r2SCAN+rVV10 predicts that P63/mmc Zn(0001) on I-42m Cu2ZnSiTe4(110) has a minimum distance across the interface d$_{min}$ of 2.36 Å and an interface dipole (ID) of 0.08 eV.
r2SCAN+rVV10 predicts that a film of InGaN$_{2}$(100) [wurtzite (11-20)] on magnesium germanium phosphide (100) has a work of separation per unit area of 1.85 J/m^2, a minimum distance across the interface d$_{min}$ of 1.72 Å and an interface dipole (ID) of -1.14 eV.
r2SCAN+rVV10 gives a film of TiW(110) [bcc (110)] on YZn(110) a work of separation per unit area of 3.13 J/m^2, a minimum distance across the interface d$_{min}$ of 2.74 Å and a contact potential of 0.99 eV.
r2SCAN+rVV10 with HSE06 band edges gives the LaAsTe(101)/barium tritelluride (100) interface a valence-band offset (LaAsTe minus BaTe$_{3}$) of 0.45 eV and a conduction-band offset (LaAsTe minus BaTe$_{3}$) of -0.47 eV.
r2SCAN+rVV10 gives the interface between iridium(111) and sinoite-type disilicon dinitride oxide (110) (remark: this method failed its lab check) an interface separation energy of 2.07 J/m^2, a W$_{ad}$ (capped at 2γ_metal) of 2.07 J/m^2 and a contact angle θ of 107 degrees.
r2SCAN meta-GGA predicts that Sb_Si at the CoSi$_{2}$(110)/Si(110) interface (1.59×10¹⁴ per cm²) (remark: the contact is strongly strained; an idealized interface; this method failed its lab check) has a solute segregation energy ΔE$_{seg}$ referenced to a bulk-like site in Si of -0.64 eV, a segregation energy E$_{seg}$ from the CoSi$_{2}$ interior of -0.97 eV and an impurity energy in bulk CoSi$_{2}$ relative to bulk silicon of 0.33 eV.
r2SCAN+rVV10 gives Fm-3m Pt(111) on R3m MoS2(0001) a minimum distance across the interface d$_{min}$ of 2.44 Å and an interface dipole (ID) of 0.76 eV.
r2SCAN+rVV10 gives a film of tantalum digermanide (0001) on Ca$_{2}$PI(0001) (remark: this method failed a lab check: work of separation) a work of separation per unit area of 0.43 J/m^2.